Calculations on W2MoSi6 in Fmmm with GGA-PBEsol yield a near-Fermi-level density of states (DOS, window half-width ≈ 0.2 eV) of 0.080 states/eV per atom, an arithmetic mean of the Voigt and Reuss shear moduli of 197.6 GPa, an E_Hill of 460.0 GPa, a Voigt-Reuss-Hill Poisson ratio ν_VRH of 0.164, a polycrystalline longitudinal sound velocity of 7.497 km s⁻¹ and a speed of sound (shear waves, polycrystal) of 4.752 km s⁻¹.
Calculations on VNb3 intermetallic in Fm-3m (lattice fixed to that of TiNb3) with r²SCAN yield a near-Fermi-level density of states (DOS, window half-width ≈ 0.2 eV) of 1.601 states/eV per atom, a ⟨vF⟩ of 4.381 10⁵ m/s, a Drude plasma energy ħω_p averaged over directions of 7.602 eV and a bulk resistivity × MFP, directional mean of 4.474 10⁻¹⁶ Ω m².
Calculations on purple plague (AuAl2) (under biaxial strain of -1.5% in the (111) plane, other dimensions fixed) with HSEsol+SOC yield a near-Fermi-level density of states (DOS, window half-width ≈ 0.2 eV) of 0.248 states/eV per atom, a ⟨vF⟩ of 11.68 10⁵ m/s, an E_strained − E_unstrained of 6.775 meV/atom and an average in-plane stress (σxx + σyy)/2 (tensile > 0) of -4.362 GPa.
Calculations on ordered LiMg0.5Zn0.5 in Fm-3m with GGA-PBEsol yield a near-Fermi-level density of states (DOS, window half-width ≈ 0.2 eV) of 0.352 states/eV per atom, a ⟨vF⟩ of 9.458 10⁵ m/s, an arithmetic mean of the Voigt and Reuss shear moduli of 17.79 GPa, an E_Hill of 45.09 GPa, a C11 of 40.17 GPa and a C12 of 28.33 GPa.
With r2SCAN-L, we obtain for Cu3Au-type NbIr3 a near-Fermi-level density of states (DOS, window half-width ≈ 0.2 eV) of 0.385 states/eV per atom and a ⟨vF⟩ of 6.220 10⁵ m/s.
Calculations on PdAgO2 (palladium silver oxide) in R-3m with TM yield a near-Fermi-level density of states (DOS, window half-width ≈ 0.2 eV) of 0.639 states/eV per atom and a ⟨vF⟩ of 2.853 10⁵ m/s.
With r²SCAN, we obtain for RuRh3 intermetallic in I4/mmm a near-Fermi-level density of states (DOS, window half-width ≈ 0.2 eV) of 1.182 states/eV per atom, a ⟨vF⟩ of 4.999 10⁵ m/s, a Drude plasma energy ħω_p averaged over directions of 8.759 eV, an intraband plasma frequency ωp (E ∥ ab) of 8.984 eV, a c-axis unscreened plasma energy of 8.290 eV and a bulk resistivity × MFP, directional mean of 3.931 10⁻¹⁶ Ω m².
With r2SCAN+SOC, we obtain for Ca3CuSn2 intermetallic in P4/mmm a near-Fermi-level density of states (DOS, window half-width ≈ 0.2 eV) of 0.446 states/eV per atom.